DFT results

Within PBEsol, ordered CsK0.5Rb0.5Se0.75S0.25 (Fmm2) is found to have an average volume per atom of 42.7 A^3/atom.

HfNbNi (Ima2) was studied in PBEsol, where its lowest zone-centre optic mode frequency (negative when imaginary) equals 101.4 cm^-1, its electron-phonon mass enhancement parameter λ equals 0.602 and its electron mean free path at 300 K equals 2.354 nm.